First-principles data

Pd3Ba2As3 in Immm, orthorhombic, Ca_Ba center (next to 8 As and 6 Pd), site fraction 1/8 by DFT (r2SCAN) -> density of states N(E) averaged over approximately E_F ± 0.4 eV 0.336 states/eV per atom
Al6Ni5Pt in P4/mmm, tetragonal by DFT (r2SCAN) -> density of states N(E) averaged over approximately E_F ± 0.4 eV 0.405 states/eV per atom
In6AuCuPd8 in I4/mmm, tetragonal by DFT (r2SCAN) -> density of states N(E) averaged over approximately E_F ± 0.4 eV 0.330 states/eV per atom, mixing energy relative to Pd4CuIn3 and Pd4AuIn3 in the P4/mmm structure 7.668 meV/atom
Al4Pt4Mo2Nb in Cm, monoclinic, V_Mo[0] center (next to 6 Al and 6 Pt), simulation box of 33 atoms by DFT-PBEsol (remark: doubtful: the average over energy may be far from the value at the Fermi level itself, and can even change the other way) -> density of states N(E) averaged over approximately E_F ± 0.4 eV 0.567 states/eV per atom
InIr2Mg in P4/mmm, tetragonal, Ir_In[0] center, simulation box of 32 atoms by DFT (r2SCAN) -> density of states N(E) averaged over approximately E_F ± 0.4 eV 0.418 states/eV per atom
W2B in I4/mcm, As substituting for W, 1 in 16 by DFT (r2SCAN) -> density of states N(E) averaged over approximately E_F ± 0.4 eV 0.469 states/eV per atom
MoHfSb in I4/mmm, tetragonal by DFT (r2SCAN) -> density of states N(E) averaged over approximately E_F ± 0.4 eV 0.285 states/eV per atom
Ir2InYO7 in Imma, orthorhombic by DFT (r2SCAN) -> density of states N(E) averaged over approximately E_F ± 0.4 eV 0.424 states/eV per atom, G_Hill 99.73 GPa, Hill-averaged Young's modulus 259.6 GPa, frequency of the highest optical mode at Γ in the computed cell 743.9 1/cm, mixing energy relative to Y2Ir2O7 and In2Ir2O7 in the Fd-3m structure -7.520 meV/atom, polycrystalline Poisson's ratio ν (Hill average) 0.302
Pd2Sc5As in Fmmm, orthorhombic, V_Pd[0] center, simulation box of 32 atoms by hybrid DFT (HSE06) -> density of states N(E) averaged over approximately E_F ± 0.4 eV 0.591 states/eV per atom
Rh4YSi2 in P42/mnm, tetragonal, Sb_Si center, site fraction 1/8 by DFT-PBEsol -> density of states N(E) averaged over approximately E_F ± 0.4 eV 0.642 states/eV per atom
Sr3Mg2In9 in C2/m, Si substituting for In (8-fold site), 1 in 18 by hybrid DFT (HSE06) -> density of states N(E) averaged over approximately E_F ± 0.4 eV 0.343 states/eV per atom
Hf2Ti2GeSi7 in C2, neutral Si vacancy (next to 3 Hf, 5 Si and 2 Ti), 24-atom cell by hybrid DFT (HSE06) -> density of states N(E) averaged over approximately E_F ± 0.4 eV 0.346 states/eV per atom